Simulation summary

Q: What does r2SCAN meta-GGA give for Cs2U2O7 (caesium diuranate) in C2/m?
A: The net magnetic moment is 0.00 μB/atom.